DFT results

Sr2TiSnO6 (No. 87), (100) surface plane, 11.3 Å slab | WC (remark: doubtful: it includes the strain energy of another functional's geometry) | E_surf 1.17 J/m²